Crystal	Case	Functional	Remark	Dopant or impurity segregation energy, bulk Mo substitutional site as zero (negative if trapped) [eV]
Ru at the Σ5 (001) twist grain boundary in bcc Mo	substituting for Mo 0.4 Å from the boundary plane, one solute atom per 0.99 nm²	r²SCAN	this method missed its lab check	-1.13